First-principles data

crystal	system	functional	remark	result
SiOCH, modeled as methylated amorphous SiO2 with 2.8 Si-CH3 and 1.4 OH per nm²	reaction O-[C3H9Si]* + HfCl4 → O-HfCl3* + [C3H9Si]Cl at a full inhibitor layer of (dimethylamino)trimethylsilane (bound by SiMe3(NMe2) + H* → SiC3H9* + C2H7N; 0.7 per nm²), 1.45 nm² surface unit cell, gas-phase pressure of 10 Pa	transition-state theory on rev-vdW-DF2//r2SCAN+rVV10	not checked against measurements; one patch of a glass that a learned potential made; the slab may have a lower form; with estimated vibrations	log10(net TOF / s⁻¹) at 150 °C, without competing reactions -12.1; log10(net TOF / s⁻¹) at 250 °C, without competing reactions -9.8; log10(net TOF / s⁻¹) at 350 °C, without competing reactions -8.2
bare W(110)	reaction AlMe2(OiPr) → AlC4H10O* + CH3* (AlMe2(OiPr) = isopropoxodimethylaluminium) at a full inhibitor layer of aniline (bound by aniline → C6H6N* + ½ H2; 2.0 per nm²), 1.48 nm² cell, gas at 10 Pa	transition-state theory on rev-vdW-DF2//r2SCAN+rVV10	not checked against measurements; a higher saddle may lie on the way; the product can fall back, so it assumes a further step that takes 1 s; with estimated vibrations	log10(net TOF / s⁻¹) at 150 °C, without competing reactions 1.6; log10(net TOF / s⁻¹) at 250 °C, without competing reactions -0.7; log10(net TOF / s⁻¹) at 350 °C, without competing reactions -3.1
amorphous Si3N4, surface groups: 4.3 NH2/nm² + 4.3 NH/nm²	reaction [C11H19O2]* + MoCl5 → Cl* + [C11H19O2]MoCl4 at a full inhibitor layer of 2,2,6,6-tetramethyl-3,5-heptanedione (enol) (bound by Hthd + NH2* → C11H19O2* + NH3; 1.7 per nm²), 1.16 nm² surface unit cell, gas-phase pressure of 10 Pa	transition-state theory on r2SCAN+rVV10	not checked against measurements; a structure isn't fully relaxed; from a constrained structure, not a true saddle; its edge-sharing tetrahedra may be unusually reactive; its electronic state is in doubt; one patch of a glass that a learned potential made; the final products' energy is unknown; the slab has a lower form; with estimated vibrations	log10(net TOF / s⁻¹) at 250 °C, without competing reactions -45.4; log10(net TOF / s⁻¹) at 400 °C, without competing reactions -35.8; log10(net TOF / s⁻¹) at 550 °C, without competing reactions -29.6
a-HfO2 with an OH site density of 6.7 sites/nm²	reaction O-H* + HfCp2Me2 → O-Hf(C5H5)Me2* + CpH (HfCp2Me2 = bis(cyclopentadienyl)dimethylhafnium) at a full inhibitor layer of (dimethylamino)trimethylsilane (bound by SiMe3(NMe2) + H* → SiC3H9* + C2H7N; 2.5 per nm²), 1.19 nm² surface unit cell, gas-phase pressure of 10 Pa	transition-state theory on r2SCAN+rVV10	not checked against measurements; from a constrained structure, not a true saddle; one patch of a glass that a learned potential made; with estimated vibrations	log10(net TOF / s⁻¹) at 150 °C, without competing reactions -24.0; log10(net TOF / s⁻¹) at 250 °C, without competing reactions -19.9; log10(net TOF / s⁻¹) at 350 °C, without competing reactions -17.1
a-Al2O3 with an OH site density of 7.2 sites/nm²	reaction Mo(CO)6 → Mo(CO)5* + CO at a full inhibitor layer of methanesulfonic acid (bound by MeSO3H + OH* → CH3SO3* + H2O; 3.6 per nm²), 1.11 nm² surface unit cell, gas-phase pressure of 10 Pa	transition-state theory on rev-vdW-DF2//r2SCAN+rVV10	not checked against measurements; an unconfirmed saddle; one patch of a glass that a learned potential made; the slab has a lower form; with estimated vibrations	log10(net TOF / s⁻¹) at 150 °C, without competing reactions -29.4; log10(net TOF / s⁻¹) at 250 °C, without competing reactions -23.6; log10(net TOF / s⁻¹) at 350 °C, without competing reactions -19.7
pristine Ru(0001)	reaction [C4H4S]* + Ru(tmm)(CO)3 → [C4H4S]Ru(tmm)(CO)2* + CO (Ru(tmm)(CO)3 = tricarbonyl(trimethylenemethane)ruthenium) at a full inhibitor layer of thiophene (bound by thiophene → C4H4S*; 2.5 per nm²), 1.57 nm² surface unit cell, gas-phase pressure of 10 Pa	transition-state theory on r2SCAN+rVV10	not checked against measurements; an unconfirmed saddle; the product can fall back, so it assumes a further step that takes 1 s; the separated products may be too high; with estimated vibrations	log10(net TOF / s⁻¹) at 150 °C, without competing reactions 1.7; log10(net TOF / s⁻¹) at 250 °C, without competing reactions 1.0; log10(net TOF / s⁻¹) at 350 °C, without competing reactions -0.6